DFT results

Cu$_2$As (copper arsenide) (space group P4/nmm, no. 129), cell and coordinates from the r²SCAN meta-GGA; HSE06 hybrid DFT; ρ₀λ product along a (constant mean free path approximation) 9.49 ×10⁻¹⁶ Ω m²; ρλ along the c axis at constant λ 14.2 ×10⁻¹⁶ Ω m²; ρ·λ (constant-MFP model, with ρ taken as 3/Tr σ) 10.7 ×10⁻¹⁶ Ω m²
intermetallic BaRu$_3$Sn$_6$ (space group Cmcm, no. 63), r²SCAN geometry, c < a < b setting; DFT (PBEsol); ρ₀λ product along a (constant mean free path approximation) 38.1 ×10⁻¹⁶ Ω m²; resistivity–mean free path product for transport along b, constant-λ approximation 260 ×10⁻¹⁶ Ω m²; ρλ along the c axis at constant λ 18.1 ×10⁻¹⁶ Ω m²; ρ·λ (constant-MFP model, with ρ taken as 3/Tr σ) 35.2 ×10⁻¹⁶ Ω m²
Mo$_5$Ge$_3$ (molybdenum germanide) (space group I4/mcm, no. 140), cell and coordinates from the r²SCAN meta-GGA; LAK; ρ₀λ product along a (constant mean free path approximation) 18.5 ×10⁻¹⁶ Ω m²; ρλ along the c axis at constant λ 14.1 ×10⁻¹⁶ Ω m²; ρ·λ (constant-MFP model, with ρ taken as 3/Tr σ) 16.8 ×10⁻¹⁶ Ω m²
Li$_2$AuSb (lithium gold antimonide) (space group F$\bar{4}$3m, no. 216), cell and coordinates from the r²SCAN meta-GGA; LAK (remark: the lattice has imaginary phonons at 295 K in one or more functionals); resistivity–mean free path product, constant-λ approximation 135 ×10⁻¹⁶ Ω m²
CaPtAs (calcium platinum arsenide) (space group I4$_1$md, no. 109), cell and coordinates from the r²SCAN meta-GGA; HSE06 hybrid DFT; ρ₀λ product along a (constant mean free path approximation) 18.9 ×10⁻¹⁶ Ω m²; ρλ along the c axis at constant λ 50.8 ×10⁻¹⁶ Ω m²; ρ·λ (constant-MFP model, with ρ taken as 3/Tr σ) 23.9 ×10⁻¹⁶ Ω m²
Y$_2$MgGe$_2$ (yttrium magnesium germanide) (space group P4/mbm, no. 127), cell and coordinates from the r²SCAN meta-GGA; r2SCAN meta-GGA; ρ₀λ product along a (constant mean free path approximation) 46.3 ×10⁻¹⁶ Ω m²; ρλ along the c axis at constant λ 23.7 ×10⁻¹⁶ Ω m²; ρ·λ (constant-MFP model, with ρ taken as 3/Tr σ) 35.1 ×10⁻¹⁶ Ω m²
TiNiAs (titanium nickel arsenide) (space group Pnma, no. 62), after r2SCAN structural relaxation, unit cell with b < a < c; HSE06 hybrid DFT; ρ₀λ product along a (constant mean free path approximation) 17.9 ×10⁻¹⁶ Ω m²; resistivity–mean free path product for transport along b, constant-λ approximation 28.1 ×10⁻¹⁶ Ω m²; ρλ along the c axis at constant λ 24.9 ×10⁻¹⁶ Ω m²; ρ·λ (constant-MFP model, with ρ taken as 3/Tr σ) 22.8 ×10⁻¹⁶ Ω m²
BaPdSi (barium palladium silicide) (space group P2$_1$3, no. 198), cell and coordinates from the r²SCAN meta-GGA; LAK; resistivity–mean free path product, constant-λ approximation 46.4 ×10⁻¹⁶ Ω m²
intermetallic Lu$_6$Ni$_2$Ga (space group Immm, no. 71), r2SCAN-optimized geometry with lattice parameters a < b < c; LAK; ρ₀λ product along a (constant mean free path approximation) 22.7 ×10⁻¹⁶ Ω m²; resistivity–mean free path product for transport along b, constant-λ approximation 37.7 ×10⁻¹⁶ Ω m²; ρλ along the c axis at constant λ 50.9 ×10⁻¹⁶ Ω m²; ρ·λ (constant-MFP model, with ρ taken as 3/Tr σ) 33.3 ×10⁻¹⁶ Ω m²
NaCl-type LaSb, cell and coordinates from the r²SCAN meta-GGA; LAK (remark: without dispersion, so weakly bound layers or chains may lie too far apart; its Fermi surface is small, so slight doping could change this greatly); resistivity–mean free path product, constant-λ approximation 302 ×10⁻¹⁶ Ω m²
intermetallic Y$_5$Ir$_3$ (space group P6$_3$/mcm, no. 193), cell and coordinates from the r²SCAN meta-GGA; HSE06 hybrid DFT (remark: the structure isn't fully relaxed); ρ₀λ product along a (constant mean free path approximation) 34.5 ×10⁻¹⁶ Ω m²; ρλ along the c axis at constant λ 27.0 ×10⁻¹⁶ Ω m²; ρ·λ (constant-MFP model, with ρ taken as 3/Tr σ) 31.6 ×10⁻¹⁶ Ω m²
intermetallic Ca$_5$Pb$_3$ (space group P6$_3$/mcm, no. 193), cell and coordinates from the r²SCAN meta-GGA; HSE06 hybrid DFT; ρ₀λ product along a (constant mean free path approximation) 72.0 ×10⁻¹⁶ Ω m²; ρλ along the c axis at constant λ 16.5 ×10⁻¹⁶ Ω m²; ρ·λ (constant-MFP model, with ρ taken as 3/Tr σ) 33.9 ×10⁻¹⁶ Ω m²
KCu$_2$Se$_2$ (potassium copper selenide) (space group I4/mmm, no. 139), cell and coordinates from the r²SCAN meta-GGA; r2SCAN meta-GGA; ρ₀λ product along a (constant mean free path approximation) 17.6 ×10⁻¹⁶ Ω m²; ρλ along the c axis at constant λ 94.2 ×10⁻¹⁶ Ω m²; ρ·λ (constant-MFP model, with ρ taken as 3/Tr σ) 24.1 ×10⁻¹⁶ Ω m²
Lu5Pb3 (space group P63/mcm), r2SCAN structure; DFT (PBEsol); ρ₀λ product along a (constant mean free path approximation) 48.0 ×10⁻¹⁶ Ω m²; ρλ along the c axis at constant λ 30.3 ×10⁻¹⁶ Ω m²; ρ·λ (constant-MFP model, with ρ taken as 3/Tr σ) 40.2 ×10⁻¹⁶ Ω m²
intermetallic LaZn$_2$ (space group Imma, no. 74), crystal structure from r2SCAN, cell edges a, c, b in order of increasing length; LAK; ρ₀λ product along a (constant mean free path approximation) 14.0 ×10⁻¹⁶ Ω m²; resistivity–mean free path product for transport along b, constant-λ approximation 13.0 ×10⁻¹⁶ Ω m²; ρλ along the c axis at constant λ 15.3 ×10⁻¹⁶ Ω m²; ρ·λ (constant-MFP model, with ρ taken as 3/Tr σ) 14.0 ×10⁻¹⁶ Ω m²
LuCu2 (space group Imma), r2SCAN structure, axes a < b < c; r²SCAN with spin–orbit coupling; ρ₀λ product along a (constant mean free path approximation) 8.30 ×10⁻¹⁶ Ω m²; resistivity–mean free path product for transport along b, constant-λ approximation 14.8 ×10⁻¹⁶ Ω m²; ρλ along the c axis at constant λ 15.9 ×10⁻¹⁶ Ω m²; ρ·λ (constant-MFP model, with ρ taken as 3/Tr σ) 12.0 ×10⁻¹⁶ Ω m²
Ni$_2$CuSb (nickel copper antimonide) (space group Fm$\bar{3}$m, no. 225), cell and coordinates from the r²SCAN meta-GGA; LAK (remark: the lattice has imaginary phonons at 295 K in one or more functionals); resistivity–mean free path product, constant-λ approximation 7.58 ×10⁻¹⁶ Ω m²
L10 PtZn (space group P4/mmm); DFT (PBEsol) (remark: not checked against measurements); ρ₀λ product along a (constant mean free path approximation) 12.7 ×10⁻¹⁶ Ω m²; ρλ along the c axis at constant λ 7.79 ×10⁻¹⁶ Ω m²; orientation-averaged ρ₀λ figure of merit in the constant-mean-free-path approximation 10.5 ×10⁻¹⁶ Ω m²
Heusler Ni$_2$ScAl, cell and coordinates from the r²SCAN meta-GGA; HSE06 hybrid DFT; resistivity–mean free path product, constant-λ approximation 8.79 ×10⁻¹⁶ Ω m²
K2SnBi (space group Pbcm), r2SCAN structure, axes c < a < b; DFT (PBEsol) (remark: without dispersion, so weakly bound layers or chains may lie too far apart); ρ₀λ product along a (constant mean free path approximation) 329 ×10⁻¹⁶ Ω m²; resistivity–mean free path product for transport along b, constant-λ approximation 219 ×10⁻¹⁶ Ω m²; ρλ along the c axis at constant λ 27.3 ×10⁻¹⁶ Ω m²; ρ·λ (constant-MFP model, with ρ taken as 3/Tr σ) 67.9 ×10⁻¹⁶ Ω m²
Hf$_4$NiP (hafnium nickel phosphide) (space group P4/mcc, no. 124), cell and coordinates from the r²SCAN meta-GGA; r2SCAN meta-GGA; ρ₀λ product along a (constant mean free path approximation) 22.0 ×10⁻¹⁶ Ω m²; ρλ along the c axis at constant λ 13.0 ×10⁻¹⁶ Ω m²; ρ·λ (constant-MFP model, with ρ taken as 3/Tr σ) 17.8 ×10⁻¹⁶ Ω m²
Sc$_4$Ir$_7$Ge$_6$ (scandium iridium germanide) (space group Im$\bar{3}$m, no. 229), cell and coordinates from the r²SCAN meta-GGA; LAK; resistivity–mean free path product, constant-λ approximation 24.9 ×10⁻¹⁶ Ω m²
hexagonal NbB$_2$; r²SCAN with spin–orbit coupling (remark: not checked against measurements); ρ₀λ product along a (constant mean free path approximation) 6.14 ×10⁻¹⁶ Ω m²; ρλ along the c axis at constant λ 5.88 ×10⁻¹⁶ Ω m²; orientation-averaged ρ₀λ figure of merit in the constant-mean-free-path approximation 6.05 ×10⁻¹⁶ Ω m²
Pd$_5$AlI$_2$ (palladium aluminum iodide) (space group I4/mmm, no. 139), cell and coordinates from the r²SCAN meta-GGA; r²SCAN with spin–orbit coupling (remark: without dispersion, so weakly bound layers or chains may lie too far apart); ρ₀λ product along a (constant mean free path approximation) 31.0 ×10⁻¹⁶ Ω m²; ρλ along the c axis at constant λ 228 ×10⁻¹⁶ Ω m²; ρ·λ (constant-MFP model, with ρ taken as 3/Tr σ) 43.5 ×10⁻¹⁶ Ω m²
SrCu$_2$Sb$_2$ (strontium copper antimonide) (space group P4/nmm, no. 129), cell and coordinates from the r²SCAN meta-GGA; r2SCAN meta-GGA; ρ₀λ product along a (constant mean free path approximation) 14.7 ×10⁻¹⁶ Ω m²; ρλ along the c axis at constant λ 50.4 ×10⁻¹⁶ Ω m²; ρ·λ (constant-MFP model, with ρ taken as 3/Tr σ) 19.3 ×10⁻¹⁶ Ω m²
intermetallic HfRh$_3$ (space group Pm$\bar{3}$m, no. 221), cell and coordinates from the r²SCAN meta-GGA; LAK; resistivity–mean free path product, constant-λ approximation 7.52 ×10⁻¹⁶ Ω m²
A15 Mo$_3$Ir; r2SCAN meta-GGA (remark: not checked against measurements; the phonons aren't converged; the lattice has imaginary phonons at 295 K in one or more functionals); resistivity–mean free path product, constant-λ approximation 8.97 ×10⁻¹⁶ Ω m²
L10 NbIr; HSE06 hybrid DFT (remark: not checked against measurements; the lattice has imaginary phonons at 295 K in one or more functionals); ρ₀λ product along a (constant mean free path approximation) 5.86 ×10⁻¹⁶ Ω m²; ρλ along the c axis at constant λ 6.34 ×10⁻¹⁶ Ω m²; orientation-averaged ρ₀λ figure of merit in the constant-mean-free-path approximation 6.01 ×10⁻¹⁶ Ω m²
B2 ScZn (space group Pm$\bar{3}$m, no. 221), cell and coordinates from the r²SCAN meta-GGA; LAK; resistivity–mean free path product, constant-λ approximation 10.8 ×10⁻¹⁶ Ω m²
Heusler Pd2ScAl (space group Fm-3m); r²SCAN with spin–orbit coupling (remark: not checked against measurements; the lattice has imaginary phonons at 295 K in one or more functionals); resistivity–mean free path product, constant-λ approximation 9.78 ×10⁻¹⁶ Ω m²
YAuGe (yttrium gold germanide) (space group P6$_3$mc, no. 186), cell and coordinates from the r²SCAN meta-GGA; DFT (PBEsol); ρ₀λ product along a (constant mean free path approximation) 79.8 ×10⁻¹⁶ Ω m²; ρλ along the c axis at constant λ 179 ×10⁻¹⁶ Ω m²; ρ·λ (constant-MFP model, with ρ taken as 3/Tr σ) 97.9 ×10⁻¹⁶ Ω m²
AlB2-type MgB$_2$, cell and coordinates from the r²SCAN meta-GGA; LAK; ρ₀λ product along a (constant mean free path approximation) 8.79 ×10⁻¹⁶ Ω m²; ρλ along the c axis at constant λ 10.9 ×10⁻¹⁶ Ω m²; ρ·λ (constant-MFP model, with ρ taken as 3/Tr σ) 9.40 ×10⁻¹⁶ Ω m²